{"formula": "NbVS4", "sg": "Cmmm", "xc": "PBE", "magnetic moment [Bohr magnetons per atom]": 0.18}
{"formula": "FeRu", "sg": "Pm-3m", "xc": "vdW-DF2", "magnetic moment [Bohr magnetons per atom]": 1.59}